Compound & Symmetry & Functional & Result & expt. \\
\hline
Cu₄AsTe₃ & Cmm2 & r2SCAN meta-GGA & total magnetic moment per atom 0.00 μB per atom & - \\
gamma-manganous sulfide & - & r2SCAN+rVV10 & calculated density 3.43 g/cm3; decomposition energy (negative if stable) -62 meV/atom; cohesion energy 4.37 eV atom⁻¹ & density 3.248 g/cm³ (wurtzite); MnS (Fm-3m): cohesive energy 4.01 eV per atom (heats of formation) \\
SnReF8 & P4/mmm & HSE06 hybrid DFT & E_f -2.27 eV atom⁻¹ & - \\
GaMo4S8 & F-43m & DFT (PBEsol) & highest magnetic moment on any atom 0.15 Bohr magnetons; magnetization 0.05 T; magnitude of the spin polarisation P at the Fermi energy 62 %; ferromagnetic stabilization energy relative to the lowest competing magnetic order 5 meV per magnetic atom & - \\
Ti₃MoSn₂B₄ & P-6m2 & DFT (PBE) & cell volume per atom 12.9 Å³ per atom & - \\
CrB-type scandium monosilicide & - & r2SCAN meta-GGA & calculated density 3.35 g/cm3; decomposition energy (negative if stable) -78 meV/atom; cohesion energy 5.22 eV atom⁻¹; total DOS at the Fermi energy 0.49 per eV per atom & density 3.363 g/cm³ (X-ray) \\
dipraseodymium trioxide (Pr₂O₃) & R-3c & r2SCAN meta-GGA & calculated density 6.38 g/cm3; decomposition energy (negative if stable) 48 meV/atom & Pr2O3 (hexagonal, P-3m1): density 7.07 g/cm³ \\
V3C & I-4 & r2SCAN meta-GGA & current spin polarisation (positive for majority spin) 0.0 % & - \\